Simulation summary

PBE predicts that N2 Ta1 V1 (Cm) has a density of states within about 0.2 eV of the Fermi level of 0.427 states/eV per atom.
PBEsol gives Hf1 O4 W1 (P4/mmm) (uniaxial strain ε = -0.75% along [001]) a density of states within about 0.2 eV of the Fermi level of 0.648 states/eV per atom, an energy relative to the unstrained cell of 0.962 meV/atom and a uniaxial stress, positive in tension of -3.933 GPa.
PBEsol predicts that Al1 N1 Zr3 (Cmcm) has a density of states within about 0.2 eV of the Fermi level of 0.607 states/eV per atom.
MS2 gives As1 Ba1 Fe2 P1 (I4mm) a density of states within about 0.2 eV of the Fermi level of 0.568 states/eV per atom.
optB88-vdW predicts that Pt1 S4 Ta1 (P2/m) has a density of states within about 0.2 eV of the Fermi level of 0.568 states/eV per atom.
PBE gives sudburyite (PdSb) a density of states within about 0.2 eV of the Fermi level of 0.474 states/eV per atom.
PBE predicts that O3 Ti1 V1 (Pm-3m) (at 4 GPa) has a density of states within about 0.2 eV of the Fermi level of 0.695 states/eV per atom, a spin polarisation near the Fermi level of 97.82 % and a largest spin moment on one atom of 2.600 μB.
PBE predicts that NaCl-type LaSb (remark: doubtful) has a density of states within about 0.2 eV of the Fermi level of 0.134 states/eV per atom.